crystal, space group, system, functional, remark, "effective defect formation energy E_f,eff from the local Arrhenius slope of concentration at 300 °C, stoichiometric compound [eV]", "effective defect formation energy E_f,eff from the local Arrhenius slope of concentration at 300 °C, off-stoichiometric with 0.2 at.% excess Al [eV]", "effective defect formation energy E_f,eff from the local Arrhenius slope of concentration at 300 °C, off-stoichiometric with 0.2 at.% excess Cu [eV]"
CuAl, C2/m, "copper vacancy defect (Vac_{Cu}), mult. 4, site sym. m, lowest such form obtained, beta = 125°", r2SCAN + dilute-defect thermodynamics, this method missed its lab check on diffusion in compounds, 0.41, 0.15, 0.63